First-principles data

compound	symmetry	functional	atomic volume [A^3/atom]
Hf2GeSeS4	P3m1	hybrid DFT (HSE06)	26.9